DFT results

Crystal, Symmetry, Case, Method, Result
Ga2AlN3, Imm2, temperature: 300, HSE06 hybrid DFT, lattice thermal conductivity in its best direction at 300 K by the Boltzmann equation in HSE06 152.18 W/(m K); mean lattice thermal conductivity with one isotope of each element at 300 K by the Boltzmann equation in HSE06 138.83 W/(m K); share of the heat-carrying phonons' scattering that is by four-phonon collisions at 300 K by the Boltzmann equation in HSE06 2.0 %; free path beyond which half of the heat is carried at 300 K by the Boltzmann equation in HSE06 376.7 nm; lattice thermal conductivity along a at 300 K by the Boltzmann equation in HSE06 152.18 W/(m K); lattice thermal conductivity along b at 300 K by the Boltzmann equation in HSE06 115.27 W/(m K)
ferroelectric perovskite cadmium titanate, Pna21, temperature: 300, HSE06 hybrid DFT, lattice thermal conductivity in its best direction at 300 K by the Boltzmann equation in HSE06 3.50 W/(m K); mean lattice thermal conductivity with one isotope of each element at 300 K by the Boltzmann equation in HSE06 3.18 W/(m K); share of the heat-carrying phonons' scattering that is by four-phonon collisions at 300 K by the Boltzmann equation in HSE06 11.2 %; free path beyond which half of the heat is carried at 300 K by the Boltzmann equation in HSE06 12.5 nm; lattice thermal conductivity along a at 300 K by the Boltzmann equation in HSE06 3.50 W/(m K); lattice thermal conductivity along b at 300 K by the Boltzmann equation in HSE06 3.32 W/(m K)
stannite-type Cu2ZnSiTe4, -, -, HSE06 hybrid DFT, lattice thermal conductivity in its best direction at 300 K by the Boltzmann equation in HSE06 7.76 W/(m K); rise in the lattice thermal conductivity in HSE06 at 300 K with one isotope of each element 2.5 %
SrHf(BO3)2, R-3, -, HSE06 hybrid DFT, lattice thermal conductivity in its best direction at 300 K by the Boltzmann equation in HSE06 5.65 W/(m K)